First-principles data

[r2SCAN meta-GGA] Rh on BP(110): interface energy per unit area = -0.12 J m⁻²
[a dielectric-dependent hybrid + SOC] junction between β-Al0.5In0.5GaO3 and β-(Al0.375Ga0.625)2O3, strained to β-Ga2O3 (010): CBO (β-(Al0.375Ga0.625)2O3 relative to β-Al0.5In0.5GaO3) = 0.878 eV, computed band gap of β-Al0.5In0.5GaO3 = 4.691 eV, computed band gap of β-(Al0.375Ga0.625)2O3 = 5.781 eV
[r2SCAN+rVV10] C2/m Al2O3(100) on P42/nmc Zn3P2(001): interfacial work of separation = 0.38 J m⁻², minimum interfacial distance = 2.17 Å, interface dipole = -0.80 eV
[r2SCAN+rVV10 with HSE06 band edges] V3Ge(110) [Pm-3n]/LiZnN(110) [F-43m] interface (remark: this method failed a lab check: a barrier's change between two metals on one substrate): electron Schottky barrier = 0.72 eV, hole Schottky barrier = 1.17 eV
[r2SCAN+rVV10 with HSE06 band edges] Sr2Sn(001) [Pnma]/Si(100) [Fd-3m] interface: VBO (Sr2Sn relative to Si) = 0.63 eV, CBO (Sr2Sn relative to Si) = 0.05 eV
[r2SCAN+rVV10 with HSE06 band edges] I-42m Zr3GeO8(001) on P42/mmc PtS(101): VBO (Zr3GeO8 relative to PtS) = -3.14 eV, CBO (Zr3GeO8 relative to PtS) = 1.01 eV
[r2SCAN with HSE06 band edges] crystalline Zr3HfN4–a-HfO2 interface, interfacial oxygen 7 nm⁻² (remark: a learned potential made the glass; doubtful): hole Schottky barrier = 3.329 eV
[r2SCAN with HSE06 band edges] YB2/O-terminated diamond(111) stack (remark: this method failed its lab check): electron Schottky barrier = 3.84 eV, hole Schottky barrier = 1.45 eV
[r2SCAN with hybrid band edges] interface between a-Si0.6Hf0.4O2 and Ge (remark: a learned potential made the glass; this method failed its lab check): conduction-band offset ΔEc (barrier for electrons) = 3.503 eV, valence-band offset ΔEv (barrier for holes) = 3.859 eV
[r2SCAN+rVV10 with HSE06 band edges] P-43m Cu3VSe4(100) on P4/nmm NdSF(001) (remark: 4f levels left out): VBO (Cu3VSe4 relative to NdSF) = 1.18 eV, CBO (Cu3VSe4 relative to NdSF) = 0.82 eV
[r2SCAN+rVV10] ZrO2(111) [Fm-3m]/InN(0001)A [P63mc] stack: interfacial work of separation = 0.81 J m⁻², minimum interfacial distance = 1.49 Å, interface dipole = -0.30 eV
[a dielectric-dependent hybrid + SOC] junction between Ca0.5Pb0.5HfO3 and Ba0.5Sr0.5TiO3, strained to Ca0.5Pb0.5HfO3 (001): VBO (Ca0.5Pb0.5HfO3 relative to Ba0.5Sr0.5TiO3) = 0.591 eV, computed band gap of Ca0.5Pb0.5HfO3 = 4.387 eV, computed band gap of Ba0.5Sr0.5TiO3 = 3.135 eV
[r2SCAN meta-GGA] Pb3Al–a-HfO2 interface (remark: a learned potential made the glass; this method failed a lab check: effective work function on HfO₂): Φm,eff = 3.748 eV
[r2SCAN+rVV10] RbLuO2(0001) [R-3m]/BaMg2As2(0001) [P-3m1] stack: interfacial work of separation = 0.18 J m⁻², minimum interfacial distance = 3.47 Å, interface dipole = -1.24 eV
[r2SCAN+rVV10] In(101) coating on NiSi2(110): interfacial work of separation = 1.40 J m⁻², min(W_sep, 2γ_metal) = 1.03 J m⁻², wetting angle = 0 deg, interfacial spacing d = 2.43 Å
[r2SCAN with HSE06 band edges] Ru2B3/c-BN(001) stack (remark: this method failed its lab check): electron Schottky barrier = 3.25 eV, hole Schottky barrier = 2.53 eV